[DFT (r2SCAN)] Tb2Al3Ge4 in Cmce: absorption cross section per particle volume (C_abs/V) for a small sphere immersed in water, 400 to 700 nm = 9.2 μm²/μm³, absorption cross section per particle volume (C_abs/V) for a small sphere immersed in water, 700 to 1350 nm = 2.9 μm²/μm³
[r2SCAN+rVV10] monoclinic Sr3GaSb3 in P21/c: elastic constant C46 = 3.2 GPa
[DFT (r2SCAN)] rhombohedral Sc8P3Te3Se in R-3m: unscreened Drude plasma frequency ħω_p = 2.29 eV, minimum unscreened ħω_p over polarizations = 1.36 eV, energy of the lowest-lying plasmon = 16.98 eV, solar absorptance of an opaque sample = 59 %, light transmittance τv of a 10 nm layer = 47 %, width of the energy range where the principal components of Re ε differ in sign = 0.00 eV
[r2SCAN+rVV10 shifted to the HSE06 gap] Na2AgOsCl8 in P2/m: calculated E_onset − Eg = 0.01 eV, photon energy hν at the 10 per micron onset of direct absorption = 0.49 eV, direct optical absorption coefficient α at λ = 589 nm = 5.1 per μm, ideal solar conversion efficiency of a 0.5 micron thick PV cell without phonon-assisted absorption = 10.4 %